Computed values

Formula, System, Method, Remark, Thermochemical threshold at 0 K [eV]
gas-phase dissociative ionization e⁻ + CoCl2(NCMe) → CoCl(NCMe) + Cl⁺ + 2 e⁻, NCMe: acetonitrile, PBE0-D3(BJ)//ωB97X-D3(BJ), not checked against measurements, 16.50
the gas-phase dissociative ionization e⁻ + TiOCl2 → TiOCl⁺ + Cl + 2 e⁻, -, PBE0-D3(BJ)//ωB97X-D3(BJ), not checked against measurements, 12.56
the gas-phase dissociative ionization e⁻ + InFBr2 → InFBr⁺ + Br + 2 e⁻, -, r2SCAN-D4//ωB97X-D3(BJ), not checked against measurements, 11.54
the gas-phase dissociative ionization e⁻ + Ir(SiH3)(CO)3 → Ir(CO)3⁺ + SiH3 + 2 e⁻, -, ωB97M-V//ωB97X-D3(BJ), not checked against measurements, 10.77
dissociative electron attachment to gas-phase WOI yielding WI⁻ + O, -, r2SCAN-D4//ωB97X-D3(BJ), not checked against measurements; a ground state's spin is unsure, 6.18
"dissociative (e,2e) reaction of gas-phase CaBr2 leading to neutral CaBr and the Br⁺ ion", -, ωB97M-V//ωB97X-D3(BJ), not checked against measurements, 16.08
gas-phase dissociative ionization e⁻ + Ga(acac) → Ga + acac⁺ (rearranged) + 2 e⁻, acac: acetylacetonato, r2SCAN-D4//ωB97X-D3(BJ), not checked against measurements, 12.75
"dissociative (e,2e) reaction of gas-phase SiFCl3 leading to neutral SiCl3 and the F⁺ ion", -, CCSD(T)//ωB97X-D3(BJ), not checked against measurements, 24.00
"e + GaFBr2 → F + GaBr2+ + 2e (dissociative ionization, gas phase)", -, r2SCAN-D4//ωB97X-D3(BJ), not checked against measurements, 12.99
the gas-phase dissociative ionization e⁻ + AlCl3(SMe2) → AlCl2(SMe2)⁺ + Cl + 2 e⁻, -, ωB97M-V//ωB97X-D3(BJ), not checked against measurements, 11.24
gas-phase ion-pair formation e⁻ + Rh(allyl)(CO) → Rh(CO)⁻ + allyl⁺ + e⁻, -, PBE0-D3(BJ)//ωB97X-D3(BJ), not checked against measurements, 9.82
gas-phase ion-pair formation e⁻ + HfCp(OH)3 → HfCp(OH)2⁺ + OH⁻ + e⁻, -, B2GP-PLYP-D3(BJ)//ωB97X-D3(BJ), not checked against measurements, 9.48
the gas-phase dissociative ionization e⁻ + Ta(NtBu)(NEt2)2 → Ta(NtBu)(NEt2) + NEt2⁺ (rearranged) + 2 e⁻, -, B2GP-PLYP-D3(BJ)//ωB97X-D3(BJ), not checked against measurements, 9.06
gas-phase ion-pair formation e⁻ + Ni(CO)(CNMe) → Ni(CNMe)⁻ + CO⁺ + e⁻, CNMe: methyl isocyanide, B2GP-PLYP-D3(BJ)//ωB97X-D3(BJ), not checked against measurements; the double hybrid and the other functionals disagree, 17.79
the gas-phase dissociative ionization e⁻ + GeF(OH) → Ge(OH) + F⁺ + 2 e⁻, -, r2SCAN-D4//ωB97X-D3(BJ), not checked against measurements, 23.18
gas-phase dissociative electron attachment e⁻ + SnCl3(OSiMe3) → SnCl2(OSiMe3) + Cl⁻, -, r2SCAN-D4//ωB97X-D3(BJ), not checked against measurements, -0.04
gas-phase dissociative electron attachment e⁻ + Nb(NtBu)Br2 → NbBr2 + NtBu⁻, -, r2SCAN-D4//ωB97X-D3(BJ), not checked against measurements, 5.03
dissociative attachment process e + ReO2F3 → F⁻ + ReO2F2 in the gas phase, -, r2SCAN-D4//ωB97X-D3(BJ), not checked against measurements, 1.15
the gas-phase dissociative electron attachment e⁻ + tBuNHNH2 → (CH3)3CNNH2⁻ + H, parent molecule: tert-butylhydrazine, r2SCAN-D4//ωB97X-D3(BJ), not checked against measurements, 3.23
dissociative attachment process e + PH2(NCO) → H⁻ + PH(NCO) in the gas phase, -, PBE0-D3(BJ)//ωB97X-D3(BJ), not checked against measurements, 2.50
the gas-phase dissociative electron attachment e⁻ + WO2Cl2 → WOCl2⁻ + O, -, PBE0-D3(BJ)//ωB97X-D3(BJ), not checked against measurements, 5.05
gas-phase dissociative electron attachment e⁻ + TaF5(SMe2) → TaF4(SMe2) + F⁻, -, r2SCAN-D4//ωB97X-D3(BJ), not checked against measurements, 3.04
gas-phase reaction e + TaO → O⁺ + Ta + 2e, -, B2GP-PLYP-D3(BJ)//ωB97X-D3(BJ), "not checked against measurements; includes a large, rough spin-orbit shift; an atom's spin-orbit lowering may be too small", 21.70
the gas-phase dissociative electron attachment e⁻ + SnH3(NMe2) → SnH2(NMe2)⁻ + H, -, PBE0-D3(BJ)//ωB97X-D3(BJ), not checked against measurements, 1.06
the gas-phase dissociative electron attachment e⁻ + AsOBr3 → AsBr3 + O⁻, -, PBE0-D3(BJ)//ωB97X-D3(BJ), not checked against measurements, 1.55
electron-impact fragmentation of NbH4 gas into the cation NbH3⁺ and the atomic anion H⁻, -, r2SCAN-D4//ωB97X-D3(BJ), not checked against measurements, 10.14
the gas-phase dissociative electron attachment e⁻ + GaH2(NMe2) → GaH2 + NMe2⁻, -, r2SCAN-D4//ωB97X-D3(BJ), not checked against measurements, 2.82
"e + SiF3(OCH2CF3) → OCH2CF3 + SiF3+ + 2e (dissociative ionization, gas phase)", -, ωB97M-V//ωB97X-D3(BJ), not checked against measurements, 14.40
the gas-phase ion-pair formation e⁻ + GaH2(NMe2) → GaH(NMe2)⁺ + H⁻ + e⁻, -, CCSD(T)//ωB97X-D3(BJ), not checked against measurements, 9.36
gas-phase dissociative ionization e⁻ + Te(OH)(OiPr) → Te(OiPr) + OH⁺ + 2 e⁻, -, B2GP-PLYP-D3(BJ)//ωB97X-D3(BJ), not checked against measurements, 15.73
electron-impact fragmentation of TaI3 gas into the cation TaI2⁺ and the atomic anion I⁻, -, B2GP-PLYP-D3(BJ)//ωB97X-D3(BJ), not checked against measurements; a ground state's spin is unsure, 7.79
gas-phase reaction e + Zn(NCO) → Zn⁺ + NCO + 2e, -, r2SCAN-D4//ωB97X-D3(BJ), not checked against measurements, 11.47